Calculated properties

Within r2SCAN meta-GGA, Cs4BiPO5 [Cm] is found to have an enthalpy of formation of -1.77 eV atom⁻¹.
Within HSE06 hybrid DFT, NbGa [Pnma] is found to have an enthalpy of formation of -0.42 eV atom⁻¹.
Within r2SCAN meta-GGA, RbSrSb [P63/mmc] is found to have an enthalpy of formation of -0.93 eV atom⁻¹.
Within r2SCAN meta-GGA, ordered Zr0.2Ti0.8Se2 [P-3m1] (remark: doubtful: it includes the strain energy of another functional's geometry) is found to have an enthalpy of formation of -1.34 eV atom⁻¹.
Ru7Co [P-6m2] was studied in MACE-MPA-0 (machine-learned potential), where its enthalpy of formation equals 0.05 eV atom⁻¹.
Ti6In2O [P-3m1] (started as P-3m1) was studied in DFT (PBEsol), where its enthalpy of formation equals -0.81 eV atom⁻¹.
InBPAs [Pmn21] was studied in SCAN, where its enthalpy of formation equals -0.07 eV atom⁻¹.
Within WC, Sr2NiCu [P63/mmc] is found to have an enthalpy of formation of -0.02 eV atom⁻¹.
PbHg4S3Te2 [I4/mmm] was studied in DFT (PBEsol), where its enthalpy of formation equals -0.13 eV atom⁻¹.
Within HSE06 hybrid DFT, LiAlSiS4 [I-4] is found to have an enthalpy of formation of -1.11 eV atom⁻¹.
Within HSE06 hybrid DFT, ScSnO [P4/nmm] (remark: doubtful: it includes the strain energy of another functional's geometry) is found to have an enthalpy of formation of -2.15 eV atom⁻¹.
Within r2SCAN meta-GGA, Nb2MoCo6Al3 [P4/mmm] (remark: doubtful: it includes the strain energy of another functional's geometry) is found to have an enthalpy of formation of -0.24 eV atom⁻¹.
SrW2S6 [C2/m] was studied in r2SCAN meta-GGA, where its enthalpy of formation equals -0.96 eV atom⁻¹.
Within HSE06+D3(BJ), C23H11F5Se2S2 [P-1] is found to have an enthalpy of formation of -0.15 eV atom⁻¹.
Within PET-MAD-S 1.6 (machine-learned potential), MgSb4 [P21/c] is found to have an enthalpy of formation of -0.15 eV atom⁻¹.
V2Sn3S6Se4 [P3m1] was studied in DFT-LDA (remark: doubtful: it includes the strain energy of another functional's geometry), where its enthalpy of formation equals -0.58 eV atom⁻¹.
Ti3Ru [Fm-3m] was studied in DFT (PBEsol), where its enthalpy of formation equals -0.29 eV atom⁻¹.
RaMgBiH [P3m1] was studied in r2SCAN meta-GGA, where its enthalpy of formation equals -0.75 eV atom⁻¹.
Within r²SCAN-L, ordered ScSe0.2S0.8 [Immm] (remark: doubtful: it includes the strain energy of another functional's geometry) is found to have an enthalpy of formation of -1.95 eV atom⁻¹.
Within PET-OMat-S (machine-learned potential), BaSrMgLaTe4 [P2/m] is found to have an enthalpy of formation of -1.43 eV atom⁻¹.
Within AM05, Rb3K2LiP2 [R-3m] (remark: doubtful: it includes the strain energy of another functional's geometry) is found to have an enthalpy of formation of -0.21 eV atom⁻¹.
Within r²SCAN+rVV10, YNiIn [C2/m] (remark: doubtful: it includes the strain energy of another functional's geometry) is found to have an enthalpy of formation of -0.54 eV atom⁻¹.
InGaWO6 [P-31c] was studied in DFT-LDA (remark: doubtful: it includes the strain energy of another functional's geometry), where its enthalpy of formation equals -2.21 eV atom⁻¹.
Within PET-OMat-S (machine-learned potential), In3PAs2 [P-3m1] is found to have an enthalpy of formation of -0.02 eV atom⁻¹.
TaGeAs [P4/nmm] was studied in PET-OMat-S (machine-learned potential), where its enthalpy of formation equals -0.35 eV atom⁻¹.
YAuZn4 [F-43m] was studied in DFT (PBEsol), where its enthalpy of formation equals -0.26 eV atom⁻¹.
Within HSE06 hybrid DFT, Cu2SnP2 [P-3m1] (remark: doubtful: it includes the strain energy of another functional's geometry) is found to have an enthalpy of formation of 0.03 eV atom⁻¹.
Mn3Ir13 [Amm2] was studied in PET-OMat-S (machine-learned potential) (remark: not the ground state), where its enthalpy of formation equals -0.11 eV atom⁻¹.
Within DFT (PBEsol), WRu6Ti5 [Cmmm] is found to have an enthalpy of formation of -0.58 eV atom⁻¹.
Within rev-vdW-DF2, SbSeBr [P3m1] (P3m1 order with 12% unlike pairs) is found to have an enthalpy of formation of -0.39 eV atom⁻¹.
Within DFT-LDA, Mg8SnSi3O16 [Pm] (remark: doubtful: it includes the strain energy of another functional's geometry) is found to have an enthalpy of formation of -2.94 eV atom⁻¹.
In2AlPN4 [Pm] was studied in PET-MAD-S 1.6 (machine-learned potential), where its enthalpy of formation equals -0.48 eV atom⁻¹.